Computed values

Formula & Symmetry & Case & Functional & Remark & Result \\
\hline
Si–O bond cleavage of Si(CH$_2$CH$_2$CF$_3$)(CH$_3$)$_2$–OSiH$_3$ by H$_3$PO$_4$ in aqueous solution (cluster model of a silylated oxide or low-k dielectric film) & - & 3 extra explicit H2O, [etchant] = 1 M, direct route, no adduct & ωB97M-V/C-PCM//B3LYP-D4 & this method missed its lab check & activation free energy at 25 °C (largest rise from the reactants or any earlier minimum) 111.0 kJ mol⁻¹; decadic logarithm of the Eyring–Polanyi rate per bond in s⁻¹ at 25 °C with etchant at 1 mol dm⁻³ -6.7 \\
In-Ga-O in the amorphous phase (In:Ga at. ratio 2:1) & - & O atom (bonded to 4 In; 3.03 Å from the defect) at an O vacancy with one H 4.3 Å away (charge -1; as H on metal; the missing O was bonded to 2 In and 1 Ga; the metals nearest to the vacant site are In at 1.8 Å, In at 2.0 Å, In at 2.2 Å, In at 2.3 Å and In at 3.8 Å) & HSE06 on r2SCAN geometries & such values missed their lab check; a learned potential made the glass; it may ionize in a larger cell; metals trap two of the electrons, and in HSE06 such forms are almost never as stable as charge +1 & C_Q(¹⁷O) 1.85 MHz \\
B1 PbSe & - & H$_{Se}$ & r2SCAN+rVV10 & - & hydrogen Bader net charge at a total defect charge of +1 -0.44 e \\
[Hf(C$_2$H$_4$NO$_2$)$_2$(OH)$_2$(H$_2$O)] = [Hf(C$_2$H$_4$NO$_2$)$_2$(OH)$_3$]⁻ + H⁺ in aqueous solution & - & ligand, in any protonation state: glycinate & ωB97M-V/SMD//B3LYP-D4 with 12 explicit outer waters plus a DLPNO-CCSD(T) correction found without them & the same calculation in ωB97M-V/SMD missed its lab check; the method's mean absolute error on like measurements is 1.9 log units & pK_a at 25 °C 7.2 \\
tetragonal TiSrO$_3$ & I4/mcm & Tc$_{Ti}$, total spin moment of 2 μB in the +1 charge state and 3 μB in the 0 charge state & DFT-r2SCAN & the carrier changes its orbital on the way; depends on the cell's size; may include a distortion of the host itself; such barriers missed their lab check, and real ones can be far lower & classical barrier for electron capture at charge state +1 (configuration-coordinate diagram) 0.04 eV; Marcus electron-capture barrier, q = +1 0.04 eV; Marcus activation energy for hole capture by the defect in charge state 0 0.05 eV \\
β-Ga$_2$O$_3$ & C2/m & Ni$_{Ga}$, charge +1, on the Ga site with 6 O at 1.94 to 2.07 Å, atom: Ga with 6 O at 1.92 to 2.11 Å, 3.1 Å from the defect & DFT-r2SCAN & - & Ga Bader charge q (ground state) 1.99 e; shift in the QTAIM atomic charge of Ga from its value in the defect-free crystal -0.01 e \\
Sb on Si's site near the interface of SiO2 on Si(001) (model 3) & - & a-SiO$_2$ side, 1.2 Å from interface 2, site with 4 O nearest neighbors & DFT-HSE06 & one site in one model; includes a wider rearrangement of the stack; not converged with the cell's size; this method missed its lab check & U_eff (q = 0) 0.34 eV \\
one adsorbed Ti atom on a (0001)-oriented Ru substrate compressed by 3% along both in-plane directions & - & - & DFT-PBEsol & the same calculation in r2SCAN+rVV10 missed its lab check on metal adatoms & adatom adsorption energy, E$_{ads}$ = E(slab+atom) − E(slab) − E(atom) -6.561 eV \\
CH3 adsorbed on Si-terminated NbSi2(10-12) precovered with 7.8 CH3 per nm² & - & surface cell area 1.53 nm² & r2SCAN+rVV10//rev-vdW-DF2 & the same calculation in rev-vdW-DF2 missed its lab check on clean surfaces; the surface itself rearranges; the layer rearranges into a higher form than its reference, and a lower one may exist; may include a further rebuilding of the surface & adsorption energy (negative values indicate binding) -1.43 eV; adsorption energy relative to that on the clean surface (positive = destabilized) 1.09 eV \\
InAl7N8 & Cm & Ir on In's site, an ordered alloy & DFT-r2SCAN & the spin is unsure & Ir local moment for q = 0 (PAW sphere) 1.08 μB; Ir local moment for q = -1 (PAW sphere) 1.70 μB; Ir local moment for q = -2 (PAW sphere) 1.14 μB \\
CH$_3$OH* decomposition to CH$_3$O* + H* over Rh(211) in the presence of coadsorbed ethylcyclopentadienyl (EtCp) at 1.7 nm⁻² & - & surface cell area 1.78 nm² & rev-vdW-DF2 & this method missed its lab check on clean surfaces' barriers & E$_{TS}$ − E$_{IS}$, with the adsorbed reactant as initial state 0.57 eV; E$_{TS}$ − E(separately adsorbed products) 1.08 eV \\
Σ13 (001) twist grain boundary in fcc Ir & - & - & LAK + Landauer transport & the same calculation in r2SCAN missed its lab check & resistance–area product (RA) 0.648 fΩ m²; ⟨R⟩, average electron reflection probability 56.4 %; Landauer conductance divided by cross-sectional area 0.8696 ×10¹⁵ S/m² \\